formula & space group & case & functional & remark & result \\
\hline
a Ge vacancy near the interface of pseudomorphic Si0.5Ge0.5 on Si(001) & - & 3.5 Å into the Si0.5Ge0.5 from interface 1, at a site bonded to 2 Ge + 2 Si & TASK & one site in one model; a nearby site is lower; a lower state of another sort isn't counted; the same calculation in HSE06 missed its lab check & effective correlation energy U (charge -1) 0.04 eV \\
the 180° domain wall on (11-20) in wurtzite CdS & - & the armchair inversion boundary, at +3% biaxial strain across the polar axis & r²SCAN+rVV10 & - & mean bond length of Cd (inside a domain) 2.562 Å; mean bond length of Cd (at the wall) 2.569 Å; mean bond length of Cd (at the moving wall's transition state) 2.584 Å \\
ethylenediamine-mediated hydrolysis of the Ge–Si linkage in the SiGe model compound GeH₂(SiH₃)-SiH₃ under aqueous conditions & - & 3 further explicit waters, etchant at 1 mol/L, direct path with no adduct & ωB97M-V/C-PCM//B3LYP-D4 & this method missed its lab check; the change with temperature is unreliable; rough, as its top isn't a saddle; ωB97M-V's barriers for Ge and SiGe are far above those from measured etch rates & log10 of the Eyring rate per bond in s⁻¹ (80 °C, 1 mol/L of etchant) -10.7 \\
hydroxylated monoclinic ZrO₂ (1̄11) facet with 4.5 μ-OH groups per nm² & - & surface O atom (bonded to 3 Zr, and to Hf of the adsorbate; 0.7 Å below the adsorbate-free surface's top heavy atom) beside intact adsorbed HfCl4, coverage 0.75 per nm² & HSE06 ΔSCF on r²SCAN+rVV10 geometries & its lab check passed, but had no case like this; a bond of the surface opens & core-level O 1s binding energy (from the vacuum level of the adsorbate-free surface, calibrated to one measured line) 535.00 eV; core-level O 1s binding-energy shift (relative to the substrate's own line) 0.37 eV \\
O3 adsorbed on bare In0.5Ga0.5As(110) & - & coverage 0.69 per nm², reacted: split into O2 (on As and Ga) and O (on As and Ga), 1 O-O bond opened & HSE06-D3//r²SCAN+rVV10 & the same calculation in r2SCAN+rVV10 missed its lab check; the alloy is an ordered stand-in; other products may be lower & reactive adsorption energy from the gas (negative if exothermic) -4.58 eV \\
β-N₄Si₃ & - & interstitial nitrogen (Nᵢ), charge +1, on the N site with 3 Si at 1.73 Å & r2SCAN meta-GGA & such values missed their lab check & initial-state N 1s binding-energy shift from the perfect crystal (one atom 0.0 Å from the defect's centre) 3.42 eV; initial-state N 1s binding-energy shift from the perfect crystal (one atom 1.2 Å from the defect's centre) 3.82 eV; initial-state N 1s binding-energy shift from the perfect crystal (one atom 2.4 Å from the defect's centre) 0.34 eV; initial-state N 1s binding-energy shift from the perfect crystal (one atom 2.6 Å from the defect's centre) 0.52 eV; initial-state N 1s binding-energy shift from the perfect crystal (one atom 2.7 Å from the defect's centre, the lower in value of 2 sorts there) 0.53 eV; initial-state N 1s binding-energy shift from the perfect crystal (mean over 2 atoms 2.7 Å from the defect's centre, the higher in value of 2 sorts there) 0.78 eV \\
amorphous multicomponent oxide with In, Ga and Zn cations in a mole ratio of 3:1:2 & - & O atom (bonded to 1 In, 1 Ga and 2 Zn; 3.94 Å from the defect) at an O vacancy holding one H (charge -1; as H on metal; the missing O was bonded to 2 In, 1 Ga and 1 Zn; nearest metals Ga at 1.9 Å, Zn at 1.9 Å, In at 2.1 Å, In at 2.3 Å and In at 3.7 Å) & r2SCAN meta-GGA & not checked against measurements; a learned potential made the glass; metals trap two of the electrons, and in HSE06 such forms are almost never as stable as charge +1; without the cell's charged background, about 0.2 eV higher per unit of positive charge; with the core hole its sign may differ & initial-state O 1s binding-energy shift (relative to its element's mean in the defect-free film) 0.34 eV; initial-state O 1s binding-energy shift (relative to the same atom without the defect) 0.02 eV \\
the aqueous oxidation of the Ga-P bond of Ga(OH)2(H2O)-PH2 (a cluster model of GaP) by Br2 & - & 3 further explicit waters, etchant at 1 mol/L, multistep oxidation & ωB97M-V/SMD//B3LYP-D4 & this method missed its lab check; no saddle was found, so a constrained structure stands in for it; includes the metal's uptake of water; the metal may hold too few waters & electronic energy of the first transition state relative to the separated reactants (P-Br forms and Br-Br breaks) -57.9 kJ/mol; electronic energy of the second transition state relative to the separated reactants (P-Br forms) -211.8 kJ/mol \\
formation of [Fe(C₂H₃N₃)₂(H₂O)₄]³⁺ from [Fe(C₂H₃N₃)(H₂O)₅]³⁺ and C₂H₃N₃ in water with loss of H₂O & - & ligand, in any protonation state: 1,2,4-triazole & LC-ωPBE-D3(BJ)/SMD//B3LYP-D4 with no outer waters & the same calculation in ωB97M-V/SMD missed its lab check; the method's mean absolute error on like measurements is 8.8 log units & log10 of the binding constant at 25 °C 2.3 \\
SiH₃CH₃* → CH₃* + SiH₃* on Si-terminated PtSi(011) (lattice parameters b < a < c) & - & - & r²SCAN+rVV10//rev-vdW-DF2 & the same calculation in rev-vdW-DF2 missed its lab check & activation barrier from the adsorbed reactant 1.16 eV; energy of the transition state relative to the gas-phase reactant 0.83 eV \\
bare Si-Co-Si-terminated CoSi₂(111) surface & - & reaction SiMe3(NMe2) → SiMe3* + NMe2* (SiMe3(NMe2) = (dimethylamino)trimethylsilane), 1.10 nm² cell, gas at 10 Pa & transition-state theory on rev-vdW-DF2//r²SCAN+rVV10 & this method missed its lab check on sticking probabilities; the product can fall back, so it assumes a further step that takes 1 s; with estimated vibrations & log10 of the net rate per site in s⁻¹, ignoring competing reactions (150 °C) -7.1; log10 of the net rate per site in s⁻¹, ignoring competing reactions (250 °C) -8.5; log10 of the net rate per site in s⁻¹, ignoring competing reactions (350 °C) -9.3; log10 of the net rate per site in s⁻¹, ignoring competing reactions (450 °C) -10.0 \\
Ru single atom on freestanding graphene with a V6 hole (one C6 ring removed) edged by 6 substitutional N atoms & - & where it lands & r²SCAN+rVV10 & - & Bader charge of Ru 0.97 e; shortest Ru-N distance 2.29 Å \\
MoO₂Cl₂ on (1×1)-H/Ru(0001), H at fcc sites & - & coverage 0.99 per nm², intact & r²SCAN+rVV10 & - & deformation energy of the surface 0.00 eV; deformation energy of the adsorbate 0.00 eV; interaction energy of the deformed adsorbate and surface -0.48 eV; nonlocal dispersion term of the adsorption energy -0.36 eV; zero-point energy change on adsorption 0.01 eV; highest harmonic wavenumber of the adsorbate 1027 cm-1 \\
alpha-quartz SiO2 & P3221 & Ir on Si's site, charge 0, spin 3/2, about C1 symmetry, nucleus: Si with 4 O at 1.61 to 1.62 Å, 3.19 Å from the atom with the most spin & DD-PBE0 on HSE06 geometries & the isotropic part lacks core polarization & isotropic ²⁹Si hyperfine coupling a -2.10 MHz; axial ²⁹Si hyperfine coupling b (A∥ = a + 2b) -0.73 MHz \\
GaN & - & rhodium at an interstitial site (Rhᵢ), net spin 1 μB at charge 0 and 0 μB at charge -1, in a metastable form at charge 0 & r²SCAN + one-dimensional multiphonon theory with HSE06 coupling & from an extrapolated curve; other routes probably dominate; such values missed their lab check badly, and real capture can be far faster & direct multiphonon capture cross-section at 300 K (hole capture at charge -1) 1.5e-21 cm² \\
bare TiN(100) surface & - & MoO2Cl2 adsorbed on a full inhibitor layer of HCOOH (bound by HCOOH → CHO2* + ½ H2; 5.6 per nm²), less one molecule per cell,, 1.78 nm² cell & optB88-vdW//r²SCAN+rVV10 & not checked against measurements & molecular adsorption energy (negative if bound) -1.92 eV \\
amorphous Co35Al65 & - & melt-quenched & r²SCAN on PBEsol geometries & a learned potential made the glass & density of states at the Fermi level 0.46 states/(eV atom) \\
CW & P6̄m2 & hydrogen at an interstitial site (Hᵢ), most stable site, H next to 3 W and 6 C & r2SCAN meta-GGA & - & Bader charge of H -0.38 e; Bader volume of H 2.9 Å³ \\
[NbOF₄(OH)]²⁻ in aqueous solution & - & octahedral, singlet & ωB97M-V/SMD//B3LYP-D4 with no outer waters & - & intrinsic atomic orbital charge on Nb 1.93 e; mean intrinsic atomic orbital charge per F ligand -0.65 e; intrinsic atomic orbital charge on the hydroxide ligand -0.50 e; intrinsic atomic orbital charge on the oxo ligand -0.81 e; intrinsic atomic orbital charge on the most positive H 0.388 e \\
pristine α-Al₂O₃(0001) & - & N atom (bonded to 2 C and Si, and to Al of the surface; one of 2 alike) of intact adsorbed SiH(NMe2)3, coverage 0.73 per nm² & r²SCAN on r²SCAN+rVV10 geometries & - & Bader charge of N (ground state) -1.56 e; Bader charge of N (with the core hole, counting its charge) -1.36 e; adsorbate's gain of Bader electrons with the core hole (which overstates the charge transfer) 0.13; range of the initial-state N 1s shifts over the like atoms (highest less lowest) 0.12 eV \\
polar orthorhombic (Pca21) Hf0.5Zr0.5O2 with Ga on 12.5% of the cation sites and Ta on 12.5% of the cation sites & - & stress-free, one quasi-random Hf12Zr12Ga4Ta4O64 cell, single domain, axis 1 the long one and 3 along the polarization as counted from fluorite & DFT-LDA & not checked against measurements; functionals disagree widely & piezoelectric constant d33,f of a clamped film (along c) -4.89 pm/V \\
the aqueous cleavage of the Si-H bond of Si(OSiH3)(SiH3)2-H (a cluster model of silicon's native oxide) by F⁻ & - & 3 further explicit waters, etchant at 1 mol/L, associative path & ωB97M-V/SMD//B3LYP-D4 & this method missed its lab check; the change with temperature is unreliable & Gibbs energy barrier at 80 °C (largest rise from the reactants or any minimum reached first) 99.5 kJ/mol; log10 of the Eyring rate per bond in s⁻¹ (80 °C, 1 mol/L of etchant) -1.9 \\
gas-phase dissociative electron attachment e⁻ + MoCl3(NCMe) → MoCl3⁻ + MeCN & - & NCMe: acetonitrile & B2GP-PLYP-D3(BJ)//ωB97X-D3(BJ) & not checked against measurements & thermochemical threshold energy at 0 K -1.58 eV \\
bare amorphous InGaZnO4 & - & surface Zn atom (bonded to 3 O, and to O of the adsorbate; 1.6 Å below the adsorbate-free surface's top heavy atom) beside intact adsorbed W(CO)6, coverage 0.86 per nm² & r²SCAN ΔSCF on r²SCAN+rVV10 geometries & its lab check passed, but had no case like this; one small patch, and a learned potential made the glass; its calibration, in a metal, may not carry over; a bond of the surface opens & core-level Zn 2p3/2 binding energy (from the vacuum level of the adsorbate-free surface, calibrated to one measured line) 1027.46 eV \\